[GGA-PBEsol] a single H adatom on Cu(111) (remark: not checked against measurements): atomic adsorption energy with respect to the isolated atom (negative means binding) = -2.694 eV